Simulation summary

nickel monosilicide (Pnma, No. 62), isolated 0.77 nm thick (100) slab, 12-atomic-layer slab, Si-terminated on both sides, unrelaxed spacing of 0.87 Å to the subsurface Ni layer, ordered O adlayer of 5.4 atoms/nm² on the top surface | RPBE on rescaled r2SCAN geometries (remark: not checked against measurements) | adsorption energy per O atom (against ½ O2, negative if bound, without zero-point energy) -2.80 eV
copper dialuminide (I4/mcm, No. 140), isolated 0.99 nm thick (110) slab, 9 atomic planes, both surfaces truncated at the Al plane 1.35 Å above the next Al plane, ordered array of 4.9 O adatoms per nm² on the upper surface | r2SCAN (remark: not checked against measurements) | adsorption energy per O atom (against ½ O2, negative if bound, without zero-point energy) -4.23 eV
Ir (Fm-3m), free-standing 3.11 nm thick (111) film, 14 atomic layers, with 7.8 O atoms/nm² adsorbed in an ordered layer on the top face | r2SCAN (remark: not checked against measurements) | adsorption energy per O atom (against ½ O2, negative if bound, without zero-point energy) -1.70 eV
NiSi2 (Fm-3m), free-standing 1.24 nm thick (111) film, 12 atomic layers, both faces Si-terminated and cut 0.78 Å above the next Ni layer, with 8 O atoms/nm² adsorbed in an ordered layer on the top face | r2SCAN (remark: not checked against measurements) | adsorption energy per O atom (against ½ O2, negative if bound, without zero-point energy) -2.35 eV
ruthenium aluminide (Pm3̄m, No. 221), isolated 0.75 nm thick (100) slab, thickness 5 atomic layers, two Al-terminated surfaces, plus an ordered top-side O adlayer, areal density 5.6 at./nm² | PBEsol on rescaled r2SCAN geometries (remark: not checked against measurements) | adsorption energy per O atom (against ½ O2, negative if bound, without zero-point energy) -3.12 eV
aluminum (Fm3̄m, No. 225), isolated 1.15 nm thick (111) slab, thickness: 5 atomic layers, adsorbate: O (ordered, top side only), coverage: 7.3 atoms/nm² | PBEsol on rescaled r2SCAN geometries (remark: not checked against measurements) | adsorption energy per O atom (against ½ O2, negative if bound, without zero-point energy) -4.60 eV
cobalt disilicide (Fm3̄m, No. 225), isolated 1.13 nm thick (110) slab, thickness: 6 atomic layers, adsorbate: O (ordered, top side only), coverage: 5 atoms/nm² | r2SCAN (remark: not checked against measurements) | adsorption energy per O atom (against ½ O2, negative if bound, without zero-point energy) -3.69 eV
ruthenium (P6₃/mmc, No. 194), isolated 0.64 nm thick (0001) slab, thickness: 3 atomic layers, adsorbate: O (ordered, top side only), coverage: 7.9 atoms/nm² | r2SCAN (remark: not checked against measurements) | adsorption energy per O atom (against ½ O2, negative if bound, without zero-point energy) -2.70 eV
scandium trialuminide (Pm3̄m, No. 221), isolated 0.61 nm thick (100) slab, thickness 3 atomic layers, two Al-terminated surfaces, plus an ordered top-side O adlayer, areal density 6 at./nm² | RPBE on rescaled r2SCAN geometries (remark: not checked against measurements) | adsorption energy per O atom (against ½ O2, negative if bound, without zero-point energy) -3.57 eV